Calculated properties

formula; symmetry; case; functional; magnetic moment [μ_B/atom]
monoclinic FrVTe2; C2/c, monoclinic; (001)-oriented surface, 5.6-Å-thick slab; DFT-PBEsol; 0.50